At the hybrid DFT (HSE06) level, M-type LuTaO4 (C2/c) shows a calculated Eg of 5.7 eV.
At the hybrid DFT (HSE06) level, CaRhNiGe2 (I-4m2) shows a calculated Eg of 0.0 eV.
At the HSE12s level, InBSb2 (P-4m2) (+2% uniaxial strain along [100], other dimensions held) shows a calculated Eg of 0.0 eV.
At the DFT (LDA) level, BaMgBiH (P4/nmm) shows a calculated Eg of 0.6 eV.
At the DFT (PBEsol) level, MgScPdZn (Imm2) shows a calculated Eg of 0.0 eV.
According to HSE06+D3(BJ), TiPt2S3Se3 (Cm) (-0.75% biaxial strain in the (001) plane) has a calculated Eg of 1.2 eV.
According to HISS+SOC, LaYAg2 (P4/mmm) has a calculated Eg of 0.0 eV.
According to hybrid DFT (HSE06), Ga5Al2SbAs6 (R3m) (+1% uniaxial strain along [11-20]) has a calculated Eg of 0.5 eV.